Computed values

Calculations on osmium atom replacing tungsten in a free-standing 2H-WSe2 monolayer with r²SCAN+rVV10 (remark: a lower bound, as the guest's own compounds aren't counted; not checked against measurements) yield a defect formation energy in the neutral charge state, W-rich limit, hcp Os reference of 2.65 eV and a defect formation energy in the neutral charge state, Se-rich limit, hcp Os reference of 1.03 eV.
Calculations on bismuth atom replacing molybdenum in a free-standing 2H-MoS2 monolayer with r²SCAN+rVV10 (remark: a lower bound, as the guest's own compounds aren't counted; not checked against measurements) yield an E_form (neutral, Mo-rich, solid Bi reservoir) of 6.42 eV and an E_form (neutral, S-rich, solid Bi reservoir) of 3.64 eV.
With r²SCAN+rVV10, we obtain for S-site vacancy in a freestanding monolayer of the 1T polytype of HfS2 (remark: depends on the cell's size; not checked against measurements) a ΔH_f for q = 0 with α-S as the reservoir of 3.91 eV, an E_f (q = 0, Hf-rich) of 1.30 eV and an E_f (q = 0, S-rich) of 3.91 eV.
Calculations on Cr atom occupying the N lattice site of a freestanding h-BN single layer with HSE06 (remark: depends on the cell's size; a hybrid suits the metal reservoir poorly; not checked against measurements) yield a formation energy when neutral (from bcc Cr and N2 gas) of 9.35 eV.
Calculations on a single Bi atom adsorbed on suspended single-layer black phosphorus with HSE06 (remark: not checked against measurements) yield a neutral defect formation energy relative to bulk Bi of 1.97 eV.
With rev-vdW-DF2, we obtain for manganese atom replacing tungsten in a free-standing 2H-WS2 monolayer (remark: its spin or shape changed in this method; a lower bound, as the guest's own compounds aren't counted; not checked against measurements) an uncharged-defect formation energy (W-rich, μ_Mn from bulk α-Mn) of 1.81 eV and an uncharged-defect formation energy (S-rich, μ_Mn from bulk α-Mn) of -0.68 eV.
Calculations on B on Se's site in free-standing monolayer 2H-MoSe2 with rev-vdW-DF2 (remark: a lower bound, as the guest's own compounds aren't counted; not checked against measurements) yield an uncharged-defect formation energy (Mo-rich, μ_B from bulk α-B) of 2.39 eV and an uncharged-defect formation energy (Se-rich, μ_B from bulk α-B) of 3.32 eV.
Calculations on indium atom replacing tellurium in a free-standing 2H-MoTe2 monolayer with HSE06 (remark: not checked against measurements) yield a neutral formation energy referenced to solid In and solid Te of 2.38 eV.
With HSE06, we obtain for Zn substituting for Ga in free-standing monolayer GaTe (remark: a lower bound, as the guest's own compounds aren't counted; not checked against measurements) a defect formation energy in the neutral charge state, Ga-rich limit, hcp Zn reference of 0.81 eV and a defect formation energy in the neutral charge state, Te-rich limit, hcp Zn reference of -0.12 eV.
Calculations on W substituting for Si in free-standing monolayer WSi2N4 with HSE06 (remark: not checked against measurements) yield a formation energy when neutral (from bcc W and diamond-structure Si) of 5.29 eV.
With r²SCAN+rVV10, we obtain for a vacancy of S in free-standing monolayer 1T-ZrS2 (remark: depends on the cell's size; not checked against measurements) a ΔH_f for q = 0 with α-S as the reservoir of 3.30 eV, an E_f (q = 0, Zr-rich) of 0.70 eV and an E_f (q = 0, S-rich) of 3.30 eV.
Calculations on H_S defect in a free-standing 1T-SnS2 monolayer with r²SCAN+rVV10 (remark: not checked against measurements) yield a formation energy in the neutral charge state with gas-phase H2 and α-S as references of 2.23 eV.
Calculations on Si on Se's site in free-standing monolayer InSe with HSE06 (remark: not checked against measurements) yield a formation energy when neutral (from diamond-structure Si and solid Se) of 3.23 eV.